Simulation summary

WTiO4 (space group Cmmm), +1.5% (001) biaxial strain
functional: GGA-PBEsol
distance from Ti to its farthest first-shell neighbor: 2.022 angstrom
strain perpendicular to the (001) plane: -1.231 %

TaNbO5 (space group Pmc21), +1.2% (010) biaxial strain
functional: GGA-PBEsol
calculated minimum direct energy gap: 2.635 eV

Ni5Cu3Al4 (space group P3m1), pressure: 20 GPa
functional: GGA-PBEsol
DOS within ~0.4 eV of EF: 0.443 states/eV per atom

HfPd6Ge3Si3 (space group P-6m2)
functional: PET-OMat-S (machine-learned potential)
lowest q = 0 optical phonon frequency ν_opt (minus sign if imaginary): -108.6 1/cm

Sc3InAlN5 (space group R3m)
functional: SevenNet-0 (machine-learned potential)
ΔEf: -1.31 eV atom⁻¹

InGaP2 (space group P3m1)
functional: GGA-PBE
unit-cell edge length a: 4.053 angstrom
c: 19.92 angstrom
density ρ: 4.332 g cm⁻³
mean distance to the closest neighbouring atom: 2.441 angstrom
minimum first-shell coordination distance d_min of In: 2.524 angstrom
distance from In to its farthest first-shell neighbor: 2.575 angstrom

In2GaAl2N5 (space group R3m)
functional: GGA-PBEsol
directionally averaged hole effective mass (harmonic mean): 0.437 m₀

Cd5SSe3Te (space group Imm2)
functional: GGA-PBE
volume per atom: 30.2 A^3/atom